{"compound": "ZrMnO3", "space_group": "R-3", "method": "r2SCAN+U", "avg. Bader vol. (Mn) [Å³]": 10.4, "avg. Bader vol. (Zr) [Å³]": 10.3, "avg. Bader vol. (O) [Å³]": 13.7}
{"compound": "Bi2AgSc", "space_group": "P4/nmm", "method": "r2SCAN+rVV10", "avg. Bader vol. (Sc) [Å³]": 13.5, "avg. Bader vol. (Ag) [Å³]": 21.3, "avg. Bader vol. (Bi) [Å³]": 31.1}
{"compound": "iron monoboride (FeB)", "space_group": "I4_1/amd", "method": "r²SCAN", "avg. Bader vol. (Fe) [Å³]": 8.9, "avg. Bader vol. (B) [Å³]": 7.4}
{"compound": "Tl2ZnI4", "space_group": "P21", "method": "r2SCAN+rVV10", "avg. Bader vol. (Tl) [Å³]": 32.7, "avg. Bader vol. (Zn) [Å³]": 15.0, "avg. Bader vol. (I) [Å³]": 47.7}
{"compound": "La2MnZrS6", "space_group": "P21/c", "method": "r²SCAN", "avg. Bader vol. (La) [Å³]": 20.7, "avg. Bader vol. (Mn) [Å³]": 11.3, "avg. Bader vol. (Zr) [Å³]": 12.3, "avg. Bader vol. (S) [Å³]": 27.0}
{"compound": "Sn5Zn3Ba2", "space_group": "Ibam", "method": "r²SCAN", "avg. Bader vol. (Ba) [Å³]": 28.4, "avg. Bader vol. (Zn) [Å³]": 20.1, "avg. Bader vol. (Sn) [Å³]": 31.0}
{"compound": "Sn2CrRbCl8", "space_group": "P-1", "method": "r2SCAN+U+rVV10", "avg. Bader vol. (Rb) [Å³]": 28.4, "avg. Bader vol. (Cr) [Å³]": 9.1, "avg. Bader vol. (Sn) [Å³]": 23.7, "avg. Bader vol. (Cl) [Å³]": 30.7}
{"compound": "In3MoZr4", "space_group": "P4/mmm", "method": "r²SCAN", "avg. Bader vol. (Zr) [Å³]": 17.5, "avg. Bader vol. (Mo) [Å³]": 22.4, "avg. Bader vol. (In) [Å³]": 26.4}